Calculated properties

Calculations on Ta at the (10-12)[1-210] symmetric tilt grain boundary in hcp Ru (substituting for Ru, 2.92 solute atoms per nm²) with r2SCAN + Landauer transport (remark: this method missed its lab check on pure metals' clean boundaries; may not be converged) yield a specific resistance added to the clean boundary's of -0.005 fΩ m², a specific resistance of 0.539 fΩ m², a mean electron reflection probability of 48.4 % and a Landauer conductance per area of 0.8974 ×10¹⁵ S/m².

With r2SCAN + Landauer transport, we obtain for Ni at the Σ9 (114)[1-10] symmetric tilt grain boundary in bcc Mo (substituting for Mo, 2.37 solute atoms per nm²) (remark: this method missed its lab check on pure metals' clean boundaries) a specific resistance added to the clean boundary's of -0.009 fΩ m², a specific resistance of 0.882 fΩ m², a mean electron reflection probability of 52.0 % and a Landauer conductance per area of 0.5898 ×10¹⁵ S/m².

With LAK + Landauer transport, we obtain for carbon at a Σ3 (112)[1$\bar{1}$0] symmetrical tilt grain boundary in face-centered cubic copper (interstitial, 3.19 solute atoms per nm²) (remark: the same calculation in r2SCAN missed its lab check on pure metals' clean boundaries; may not be converged) a specific resistance added to the clean boundary's of 0.306 fΩ m², a specific resistance of 0.415 fΩ m², a mean electron reflection probability of 31.8 % and a Landauer conductance per area of 0.7670 ×10¹⁵ S/m².

With LAK + Landauer transport, we obtain for the O interstitial at the asymmetric Σ75 (3 $\bar{4}$ 0)/(2 $\bar{1}$1 10) GB (θ = 52.2°) in CsCl-structured RuAl (site ranked 3 of 127 from the most stable by a learned potential, 0.75 solute atoms per nm²) (remark: the same calculation in r2SCAN missed its lab check on pure metals' clean boundaries) a specific resistance added to the clean boundary's of 0.12 fΩ m², a specific resistance of 1.53 fΩ m², a mean electron reflection probability (incident from the (3 -4 0) grain) of 67.4 %, a mean electron reflection probability (incident from the (2 -11 10) grain) of 67.6 % and a Landauer conductance per area of 0.4404 ×10¹⁵ S/m².

With r2SCAN + Landauer transport, we obtain for Ru substituting for Al at the Σ5 (310)[001] symmetric tilt grain boundary in CsCl-type NiAl (1.29 solute atoms per nm²) (remark: this method missed its lab check on pure metals' clean boundaries; may not be converged) a specific resistance added to the clean boundary's of 0.179 fΩ m², a specific resistance of 0.754 fΩ m², a mean electron reflection probability of 43.0 % and a Landauer conductance per area of 0.5700 ×10¹⁵ S/m².

With PBEsol + Landauer transport, we obtain for boron at a Σ3 (112)[1$\bar{1}$0] symmetrical tilt grain boundary in face-centered cubic iridium (interstitial, 1.38 solute atoms per nm²) (remark: the same calculation in r2SCAN missed its lab check on pure metals' clean boundaries; may not be converged) a specific resistance added to the clean boundary's of -0.033 fΩ m², a specific resistance of 0.530 fΩ m², a mean electron reflection probability of 51.6 % and a Landauer conductance per area of 0.9736 ×10¹⁵ S/m².

Calculations on Cu at the Σ5 (210)[001] symmetric tilt grain boundary in fcc Rh (substituting for Rh, 3.1 solute atoms per nm²) with r2SCAN + Landauer transport (remark: this method missed its lab check on pure metals' clean boundaries; may not be converged) yield a specific resistance added to the clean boundary's of 0.132 fΩ m², a specific resistance of 0.441 fΩ m², a mean electron reflection probability of 50.9 % and a Landauer conductance per area of 1.155 ×10¹⁵ S/m².

With PBEsol + Landauer transport, we obtain for interstitial H at the (211) twin boundary in θ-CuAl2 (2.71 solute atoms per nm²) (remark: the same calculation in r2SCAN missed its lab check on pure metals' clean boundaries; may include another fault beside the boundary; may not be converged) a specific resistance added to the clean boundary's of 0.087 fΩ m², a specific resistance of 0.954 fΩ m², a mean electron reflection probability of 48.5 % and a Landauer conductance per area of 0.5086 ×10¹⁵ S/m².